compound  space group  theory  result
MgIn2S4  Fd-3m  r2SCAN  rms displacement along one axis at 0 K (Mg) 0.058 Å; rms displacement along one axis at 0 K (In) 0.041 Å; rms displacement along one axis at 0 K (S) 0.051 Å
As4 Cd2 Si1 Sn1  I-42m  r2SCAN+rVV10  rms displacement along one axis at 0 K (Cd) 0.046 Å; rms displacement along one axis at 0 K (Sn) 0.040 Å; rms displacement along one axis at 0 K (Si) 0.050 Å; rms displacement along one axis at 0 K (As) 0.043 Å